Simulation summary

Na₅Cl₄Br (C2/m, no. 12), (110) slab, 3.8 Å thick film | LDA | ionization potential: 6.73 eV